SCAN+rVV10 run on Au2In2BiSb in P-4m2 finished: density of states within about 0.4 eV of the Fermi level = 0.316 states/eV per atom
PET-MAD-S 1.6 (machine-learned potential) run on rhombohedral ordered In0.25Al0.75P0.5Sb0.5 in R3m finished: elastic constant C44 = 26.36 GPa, Poisson's ratio (Hill average) = 0.282, Vickers hardness (empirical estimate) = 4.602 GPa, longitudinal speed of sound in a polycrystal = 5.018 km/s, transverse speed of sound in a polycrystal = 2.764 km/s, elastic Debye temperature = 309.3 K
BEEF-vdW run on (100) monoclinic Mn2Fe surface in C2/m, 17.3 Å thick film (remark: doubtful: it includes the strain energy of another functional's geometry) finished: surface energy = 3.39 J/m2
HSE06 run on tetragonal trigermanium tetranitride (Ge3N4) in I41/amd, Mn_Ge defect (6-fold site), 1/12 substitution finished: calculated widest gap near the Fermi level = 2.414 eV, calculated gap between filled and empty levels = 2.414 eV, net spin moment of the cell = 3 μB, largest spin moment on one atom = 3.109 μB
HSE06 run on Pt3TeS5, neutral S vacancy (site 5 of 5) in a sheet, 27-atom cell, from the pure elements finished: formation energy = 2.35 eV
r²SCAN+D3(BJ) run on rhombohedral Bi2SSe2 in R3m, 2D sheet, 2 monolayers (remark: doubtful) finished: electron affinity = 5.55 eV
WC run on monoclinic ordered GeSe0.25Te0.75 in Cm, neutral Se_Te defect (site 1 of 2), supercell size: 24 atoms finished: calculated widest gap near the Fermi level = 0.382 eV, calculated gap between filled and empty levels = 0.382 eV
r2SCAN run on trigonal lutetium oxyselenide (Lu2O2Se) in P-3m1 finished: volume = 16.3 Å³/atom
r2SCAN run on beta-Ti3Au, W_Au defect, doped with 25% tungsten finished: density of states within about 0.4 eV of the Fermi level = 1.212 states/eV per atom
PET-OMat-S (machine-learned potential) run on rhombohedral WSiC2 in R3m finished: elastic constant C44 = 67.53 GPa, Poisson's ratio (Hill average) = 0.336, longitudinal speed of sound in a polycrystal = 6.207 km/s, transverse speed of sound in a polycrystal = 3.084 km/s, elastic Debye temperature = 453.8 K
PET-MAD-S 1.6 (machine-learned potential) run on triclinic K4As3PH4 in P1 finished: bulk modulus = 11 GPa
SCAN+rVV10 run on rhombohedral NaICl2 in R-3m, neutral I_Na defect, supercell size: 28 atoms finished: net spin moment of the cell = 1.999 μB, largest spin moment on one atom = 0.803 μB
PBEsol run on tetragonal Ti2MoNi in P4/mmm finished: bulk modulus = 176 GPa
r²SCAN+rVV10 run on monoclinic ordered WTe0.75S1.25 in Cm finished: formation energy = -0.62 eV/atom
HSE06 run on orthorhombic Ca2Ga2O5 in Ima2, C_O defect (4-fold site), 1/20 substitution (remark: doubtful: two programs disagree under PBEsol) finished: largest spin moment on one atom = 1.099 μB
PBEsol run on Zn3PbSe4 in Pm-3m finished: transverse speed of sound in a polycrystal = 2.120 km/s, elastic Debye temperature = 255.6 K
MS-B86bl run on monoclinic GaBAl3N5 in Cm finished: mean electron effective mass = 0.38 m_e
r²SCAN+SOC run on (001) tetragonal Ir5Rh4 surface in I4/mmm, 7.6 Å thick film (remark: doubtful: it includes the strain energy of another functional's geometry) finished: surface energy = 2.97 J/m2
PBEsol+SOC run on orthorhombic Co3IrAl2Ga2 in Pmmm finished: net magnetic moment = 0.02 μB/atom
PET-OMAD-S (machine-learned potential) run on zeta′-Au5Sn, Li_Au defect (next to 10 Au and 2 Sn), 1/20 substitution finished: substitution energy = -1.25 eV
PBEsol run on trigonal CaMg8Y3 in P3m1, neutral V_Y defect (next to 12 Mg and 4 Y), 36 atoms per supercell, pure elements as reference finished: formation energy = 1.95 eV
LDA run on ilmenite-type sodium manganese trichloride, neutral V_Na defect, 30 atoms per supercell, pure elements as reference (remark: doubtful: it includes the strain energy of another functional's geometry) finished: formation energy = 3.14 eV
r2SCAN run on monoclinic Ba2Sr6Ca in C2/m finished: shortest distance between two atoms = 4.150 Å
TM run on monoclinic LaInZnTeSe2 in Pm finished: hole mass (harmonic mean over directions) = 0.668 m_e
PBEsol run on Hg2Zn3Se5 in Cm, neutral Se vacancy (site 2 of 5), 30-atom cell, from the pure elements finished: formation energy = 1.41 eV
r²SCAN+SOC run on D022 NbPd3 in I4/mmm, Re_Nb defect, 1/9 substitution finished: density of states within about 0.4 eV of the Fermi level = 0.517 states/eV per atom
HSE06 run on AgBS2, thin film exposing the (001) face, about 9 Å thick, orientation given in the ordered crystal's axes, with tellurium in place of the outermost sulfur finished: ionization energy = 6.19 eV
r2SCAN run on monoclinic beryllium diphosphide (BeP2) in P21/c, neutral Be_P defect (site 2 of 4), supercell size: 24 atoms finished: mean outward shift of the defect site's first shell of neighbours = 0.144 Å, largest shift of a host atom = 0.381 Å
HSE06 run on monoclinic SrLaY2Co in P2/m, Sc_La defect, 1/6 substitution finished: substitution energy = 0.18 eV
WC run on triclinic Cs2SnZn2Te4 in P-1, neutral Sn_i defect, 27 atoms per supercell, pure elements as reference (remark: doubtful: it includes the strain energy of another functional's geometry) finished: formation energy = 1.68 eV
HSE06 run on monoclinic Hf6B3N2 in C2/m finished: density of states within about 0.4 eV of the Fermi level = 0.231 states/eV per atom
r2SCAN run on (010) monoclinic ordered AlP0.8Sb0.2 surface in Cm, 5.9 Å thick film finished: ionization energy = 5.62 eV